{"compound": "Ti4RuPd", "space_group": "P4/mmm", "system": "(101) facet, t_film = 11.7 Å", "method": "WC", "remark": "doubtful: it includes the strain energy of another functional's geometry", "surface energy per unit area [J/m^2]": 2.55}
{"compound": "BaMgAg", "space_group": "I4/mmm", "method": "N12", "average DOS within approximately ±0.2 eV of the Fermi level [states/eV per atom]": 0.800}
{"compound": "IrZnGa", "space_group": "P-62m", "system": "(10-10) surface, 20.5 Å film", "method": "r2SCAN+SOC", "remark": "doubtful: it includes the strain energy of another functional's geometry", "surface energy per unit area [J/m^2]": 1.50}
{"compound": "WSO2", "space_group": "P4/mmm", "method": "TPSS", "calculated band-gap energy [eV]": 0.00}